First-principles data

Formula & Case & Method & Remark & E$_{ads}$ of the molecule (negative = bound) [eV] \\
\hline
pristine W(110) & pentakis(dimethylamido)tantalum adsorbed on a full inhibitor layer of bis(dimethylamino)dimethylsilane (bound by SiMe2(NMe2)2 → SiC4H12N* + C2H6N*; 1.3 per nm²), 1.48 nm² periodic slab model & rev-vdW-DF2//r2SCAN+rVV10 & not checked against measurements & -0.61 \\
amorphous Si$_3$N$_4$ with 4.3×10¹⁴ cm⁻² NH$_2$ and 4.3×10¹⁴ cm⁻² NH & HfI4 adsorbed on a full inhibitor layer of acetylacetone (enol) (bound by Hacac + NH2* → C5H7O2* + NH3; 3.4 per nm²), 1.16 nm² periodic slab model & r2SCAN+rVV10 & not checked against measurements; one patch of a glass that a learned potential made; the slab has a lower form & -1.54 \\
pristine Ru(0001) & (1,3-cyclohexadiene)(p-cymene)ruthenium adsorbed on a full inhibitor layer of acetic acid (bound by AcOH → C2H3O2* + ½ H2; 7.6 per nm²), less one molecule per cell,, 1.57 nm² periodic slab model & r2SCAN+rVV10 & not checked against measurements & -0.58 \\
amorphous SiO$_2$ with 4.1 OH/nm² & WF6 adsorbed, 1.45 nm² periodic slab model & HSE06-D3(BJ)//r2SCAN+rVV10 & not checked against measurements; one patch of a glass that a learned potential made; the slab has a lower form & -0.63 \\